First-principles data

When one CO2 molecule in non-crystalline GeSe<sub>2</sub> (at one cell's lowest site, centred 3.47 Å from the nearest atom of the undisturbed glass, closest contact O to Se 3.31 Å) is calculated with r²SCAN on r²SCAN+rVV10 geometries (remark: not checked against measurements; a learned potential made the glass), the incorporation energy relative to the isolated gas species (negative if bound) is -0.21 eV.

When diffusion of the pair of substitutional Sb and a vacancy on Si sites along the (114)[1-10] symmetric tilt grain boundary in C11b MoSi2 is calculated with RPBE (remark: not checked against measurements), the migration energy along [1-10] is 3.24 eV, the migration energy along [22-1] is 4.04 eV, the migration barrier along the easiest direction, referenced to bulk is 2.36 eV and the migration barrier in the easiest direction minus the bulk's, plus the segregation energy is -0.73 eV.

When the aqueous conversion of [TaO(C3H2O4)(OH)3]²⁻ (distorted octahedral, singlet, ligand bound by 2 carboxyl O) to [TaO(C3H2O4)(OH)3(H2O)]²⁻ (octahedral, singlet, ligand bound by 1 carboxyl O) (balanced by liquid water; ligand, in any protonation state: malonate) is calculated with ωB97M-V/SMD//B3LYP-D4 with no outer waters (remark: not checked against measurements), the standard-state Gibbs free energy change (25 °C) is 29.6 kJ mol⁻¹.

We ran LAK ΔSCF on r²SCAN geometries on an In atom (with a share of the trapped electrons; neighbours O at 2.10, 2.15 and 2.28 Å; H at 1.95 Å; nearest metal In at 2.89 Å; 1.83 Å from the defect) at an O vacancy with one H 3.3 Å away (charge -1; as H on metal; the missing O was bonded to 3 In and 1 Zn; the metals nearest to the vacant site are In at 1.8 Å, In at 1.9 Å, In at 2.0 Å, In at 3.4 Å and In at 3.5 Å) in amorphous In-Zn oxide (In:Zn = 2:1) (remark: not checked against measurements; a learned potential made the glass; metals trap two of the electrons, and in HSE06 such forms are almost never as stable as charge +1; without the cell's charged background, about 0.2 eV higher per unit of positive charge) and found that its In 3d core-level shift (CLS) from the mean In binding energy in the pristine film is -0.04 eV.

We ran GGA-PBEsol on Cl diffusion along the Σ9 (221)[1-10] STGB in fcc Ir (remark: the same calculation in r2SCAN missed its lab check) and found that its ΔE for moving the solute from its most stable bulk Ir site to the segregation site (negative = downhill) is -1.80 eV.

When Pca2₁ ZrO<sub>2</sub> with Sr on 3.12% and W on 3.12% of the cation sites (stress-free, one quasi-random Zr30SrWO64 cell, uniform polarization reversal through the tetragonal structure) is calculated with r²SCAN+rVV10, the mean displacement of the anion sublattice relative to the cation sublattice is 0.568 angstrom and the Z* of an anion averaged over its travel is -1.97 e.

We ran RPBE on an isolated In adatom on Ni(100) (remark: the same calculation in r2SCAN+rVV10 missed its lab check on barriers) and found that its adatom migration barrier for hopping in the most favourable direction is 0.214 eV.

We ran DD-RSH-CAM on a Rh-on-Zr substitution in HfZrO<sub>4</sub> (P-1) (an ordered alloy) and found that its ZPL energy for electron capture by the 0 charge state is 4.26 eV, its E<sub>rel</sub> (e⁻ capture at q = 0) is 0.89 eV, its average phonon energy ⟨ħω⟩ for electron trapping at a defect of charge 0 is 76 meV, its lower-bound estimate of the Huang–Rhys parameter S for electron trapping in charge state 0 is 11.6, its classical barrier for electron capture by multiphonon emission at a center of charge 0 is 3.21 eV and its emission peak energy for radiative electron capture in charge state 0 is 3.38 eV.